1. scandium cobalt aluminum germanide (Sc3CoAl3Ge2) (P-62m): r2SCAN lattice constant a 6.632 Å, lattice constant c 3.965 Å, density 4.618 g/cm³, mean distance to the nearest neighbour 2.583 Å
2. B4PAs2Sb (R3m), +0.5% biaxial strain in the (11-20) plane: GFN1-xTB (tight binding) energy relative to the unstrained cell 0.757 meV/atom, mean in-plane stress, positive in tension 1.760 GPa